otherwise clean Si(001)-2×1 with an in-plane strain of +3.0%, reaction H* + H* → H2(g) (recombinative desorption) at the two atoms of one dimer (Si-H and Si-H), surface supercell of 2.51 nm² | RPBE//r²SCAN+rVV10 (remark: r2SCAN+rVV10 missed its lab check on barriers) | activation barrier 2.33 eV | reverse barrier (from the adsorbed products) 0.55 eV
α-cristobalite SiO2(101) with 4.9 single silanols per nm², reaction O-GaEt2* → O-GaHEt* + CH2=CH2 (β-hydride elimination; following O-H* + GaEt3 → O-GaEt2* + C2H6; the grafted Ga is bonded to one O and one OH of the surface), 1.63 nm² cell | HSE06-D3(BJ)//r²SCAN+rVV10 (remark: not checked against measurements) | activation barrier 2.09 eV | reverse barrier (from the adsorbed products) 0.70 eV
amorphous HfO2 with 6.7 OH per nm², reaction [C4H9O3P]H* + Hf(OtBu)4 → [C4H9O3P]Hf(OtBu)3* + tBuOH (Hf(OtBu)4 = tetrakis(tert-butoxo)hafnium) at a full inhibitor layer of butylphosphonic acid (bound by BuPO3H2 + OH* → PC4H10O3* + H2O; 3.3 per nm²), less one molecule per cell,, 1.19 nm² cell | rev-vdW-DF2//r²SCAN+rVV10 (remark: not checked against measurements; crowded by its periodic images; one patch of a glass that a learned potential made) | activation barrier (from the adsorbed state) 0.89 eV